{"compound": "amorphous indium zinc oxide with an atomic In:Zn ratio of 2:1", "system": "O atom (bonded to 3 In; 2.64 Å from the defect) at an O vacancy holding one H (charge -1; as H on metal; the missing O was bonded to 3 In; nearest metals In at 1.7 Å, In at 2.3 Å, In at 2.5 Å, In at 3.0 Å and In at 3.0 Å)", "method": "r2SCAN", "remark": "such values missed their lab check; a learned potential made the glass; the structure isn't a minimum in HSE06; it may ionize in a larger cell; metals trap two of the electrons, and in HSE06 such forms are almost never as stable as charge +1", "nuclear quadrupole coupling constant C_Q of ¹⁷O [MHz]": 4.95, "EFG asymmetry parameter η": 0.61}
{"compound": "MgZn7Se8", "space_group": "F-43m", "system": "Ba on Mg's site, an ordered alloy", "method": "DD-RSH-CAM", "q_min (lowest stable charge state) [e]": 0.00}
{"compound": "[Sn(C6H5O7)(OH)3]²⁻ anion in water", "system": "octahedral, singlet, ligand bound by 1 alcohol O and 2 carboxyl O, protonated at carboxyl O; ligand, in any protonation state: citrate", "method": "ωB97M-V/SMD//B3LYP-D4 with no outer waters", "highest occupied molecular orbital (HOMO) energy [eV]": -9.641, "lowest unoccupied molecular orbital (LUMO) energy (state may be diffuse) [eV]": 0.575, "solvation free energy (continuum model) [kJ/mol]": -750.6, "μ about the COM [D]": 7.79}
{"compound": "CoSi", "space_group": "P213", "system": "free-standing 0.62 nm thick (110) film, 12 atomic layers, both faces Si-terminated and cut 0.58 Å above the next Co/Si layer, with 3.7 O atoms/nm² adsorbed in an ordered layer on the top face", "method": "r2SCAN", "remark": "magnetic here, unlike the bulk, perhaps spuriously; functionals differ widely on its moments", "Fermi-level DOS normalized per conductor atom [states/(eV atom)]": 0.0999}
{"compound": "one P atom on free-standing monolayer 1H-MoS2 with two S vacancies, one in each face and as close as they can be", "method": "transition-state theory on HSE06-D3(BJ) on r²SCAN+rVV10 geometries", "remark": "not checked against measurements; bonds of the sheet break open; only between two bound sites, not for getting free; leaving the opening costs more; rough, by a factor of ten or more; no tunnelling", "log₁₀(k/s⁻¹) for through-sheet barrier crossing from the landing site at 25 °C": -19.9, "log₁₀(k/s⁻¹) for through-sheet barrier crossing from the landing site at 400 °C": -1.7}
{"compound": "arsenic dangling bond with two Ga and one In back-bond neighbors near the interface between Al2O3 and In0.5Ga0.5As(110)", "system": "1.1 Å into the In0.5Ga0.5As from interface 2, the lower (110) face of In0.5Ga0.5As against Al2O3, total charge -1, reaction: As-H + H in a bond of the channel → bare As + H2", "method": "HISS", "remark": "one path at one site in one model; the bonds that change differ from those named; the reactants have a lower arrangement; not checked against measurements", "ΔE‡ (forward) [eV]": 0.71}
{"compound": "Rh(CH3COCHCOCH3)2 adsorbed on the (100) face of rhodium", "system": "acac: acetylacetonate", "method": "RPBE//rev-vdW-DF2", "remark": "the same calculation in rev-vdW-DF2 missed its lab check", "formation energy referenced to solid Rh and gas-phase CH4, H2O and H2 [eV]": 13.60}
{"compound": "the reaction Ni(CH2CHCH2)(Cp)* → Ni(CH2CHCH)(Cp)* + H* on Si-terminated NiSi2(111) precovered with 5.2 I per nm²", "system": "1.15 nm² cell", "method": "harmonic transition-state theory on rev-vdW-DF2", "remark": "this method missed its lab check on clean surfaces' barriers; the barrier may be too high, as the path starts above the reactants' lowest state; the barrier may be too low, as DFT didn't follow the whole path; may be too fast, as any rise to the separated fragments isn't counted", "base-10 logarithm of the forward reaction rate constant in s⁻¹ at 200 °C": 4.8, "base-10 logarithm of the forward reaction rate constant in s⁻¹ at 300 °C": 6.2, "base-10 logarithm of the forward reaction rate constant in s⁻¹ at 400 °C": 7.2}